First-principles data

Calculations on tetragonal Rb2CrCl2F4 in I4/mmm with hybrid DFT (HSE06) yield a calculated band gap of 2.65 eV. Calculations on Cs2Ac2NpS6 in C2/m with hybrid DFT (HSE06) yield a calculated band gap of 2.82 eV. With hybrid DFT (HSE06), we obtain for monoclinic In2TeSe2 in C2/m a calculated band gap of 0.88 eV. With r2SCAN+rVV10, we obtain for triclinic C18H16Cl2N4O2S2 in P-1 a calculated band gap of 2.55 eV. Calculations on rhombohedral BiInS2 in R3m with hybrid DFT (HSE06) yield a calculated band gap of 0.97 eV. With hybrid DFT (HSE06), we obtain for triclinic Tl2LaMnBr8 in P-1 a calculated band gap of 0.76 eV. Calculations on cubic NaTl2MoF6 in Fm-3m with hybrid DFT (HSE06) yield a calculated band gap of 2.97 eV. Calculations on monoclinic C12H12Cl6Cu2Zr in P2_1/m with hybrid DFT (HSE06) yield a calculated band gap of 3.11 eV. With r2SCAN+rVV10, we obtain for monoclinic La5S7 in C2/m a calculated band gap of 0.00 eV. Calculations on C5H6N6S4 in P-1 with hybrid DFT (HSE06) yield a calculated band gap of 3.43 eV. Calculations on monoclinic CaTiV(PO4)3 in Cc with hybrid DFT (HSE06) yield a calculated band gap of 2.59 eV. Calculations on monoclinic Ho(CH3ON)2(HCO2)3 in C2 with hybrid DFT (HSE06) (remark: 4f levels left out) yield a calculated band gap of 6.43 eV. With hybrid DFT (HSE06), we obtain for rhombohedral Sb2(PO4)3 in R-3 a calculated band gap of 1.22 eV. With hybrid DFT (HSE06), we obtain for triclinic LiPdO2 in P-1 a calculated band gap of 1.31 eV. With hybrid DFT (HSE06), we obtain for hexagonal yttrium monotelluride in P-6m2 a calculated band gap of 0.00 eV. In the lab, YTe (Fm-3m) shows a band gap of 0 eV (a metal, no gap). With DFT (r2SCAN), we obtain for trigonal BaLaAu2Sn2 in P-3m1 a calculated band gap of 0.00 eV.